DFT (r2SCAN) gives Ga$_2$MgGeN$_4$ in I$\bar{4}$, No. 82 a magnetic moment per atom of 0.0 Bohr magnetons per atom. DFT (r2SCAN) gives Cd$_2$Ge$_2$AsP$_3$ in Pc, No. 7 a ρ of 4.83 g cm⁻³, an energy relative to competing phases of 7 meV atom⁻¹ and an E$_{coh}$ of 3.02 eV atom⁻¹. r2SCAN+U gives orthorhombic WSnO$_4$ (temperature: 300) a largest principal value of the r2SCAN+U BTE lattice thermal conductivity tensor at 300 K of 2.13 W/(m K), a directionally averaged isotopically pure lattice thermal conductivity κ$_{lat}$ at 300 K from the Boltzmann transport equation with r²SCAN+U of 1.92 W/(m K), a relative weight of four-phonon processes in the scattering of heat-conducting phonons at 300 K (r2SCAN+U Boltzmann transport) of 21.2 %, a phonon mean free path at 50% cumulative lattice thermal conductivity at 300 K (BTE, r2SCAN+U) of 2.0 nm, a κ$_L$ along a at 300 K (BTE, r2SCAN+U) of 2.13 W/(m K) and a lattice contribution to the thermal conductivity along b at 300 K (Peierls–Boltzmann equation, r2SCAN with a Hubbard U correction) of 1.88 W/(m K). DFT (r2SCAN) gives NiPa$_2$B$_{10}$ in Pbam, No. 55 a ρ of 8.35 g cm⁻³, an energy relative to competing phases of -12 meV atom⁻¹, an E$_{coh}$ of 6.63 eV atom⁻¹ and a density of states at the Fermi energy of 0.42 per eV per atom. DFT (r2SCAN) predicts that the (110) surface of Ta2IrB2 in P4/mbm has a surface energy σ of 3.2 J/m^2. PBEsol, with the gap widened to HSE06's gives AlInCdTe$_4$ in I$\bar{4}$, No. 82 a high-frequency dielectric constant with the band gap corrected to the HSE06 value of 8.1 and a static dielectric constant ε$_0$ with a scissor correction to the HSE06 gap of 11.0. DFT (r2SCAN) gives V$_2$Ti$_4$Bi$_3$K$_3$O$_{18}$ in P2, No. 3 a K$_0$ of 67 GPa. hybrid DFT (HSE06) gives Be$_4$CdTe$_5$ in I$\bar{4}$m2, No. 119 (temperature: 300) a BTE-predicted c-direction phonon thermal conductivity κ$_{ph}$ at 300 K in HSE06 of 5.95 W/(m K). r2SCAN+U predicts that TiAlSiO$_5$ in Pnma, No. 62 has an enthalpy of formation of -3.2 eV atom⁻¹. Boltzmann equation in r2SCAN gives vacancy-ordered double perovskite SnCs$_2$Cl$_6$ in Fm$\bar{3}$m, No. 225 (temperature: 300) a mean phonon Γ/ω at 300 K (r2SCAN BTE) of 8.12 %. r2SCAN+rVV10 gives RhNi$_3$KCs$_2$Te$_6$ in R$\bar{3}$m, No. 166 a ρ of 5.69 g cm⁻³ and an E$_{coh}$ of 3.50 eV atom⁻¹. Boltzmann transport with scattering in proportion to the density of states (r2SCAN's bands fitted to HSE06's, with spin-orbit coupling) predicts that Sn$_3$PbSe$_4$ in P2$_1$/m, No. 11 (temperature: 900, bands: hse06, doping: 19) has a Seebeck coefficient α at 900 K for 10¹⁹ cm⁻³ electron doping with relaxation time τ ∝ 1/DOS of -326 μV/K and a p-type Seebeck coefficient S (10¹⁹ cm⁻³, 900 K, DOS-proportional scattering) of 374 μV/K.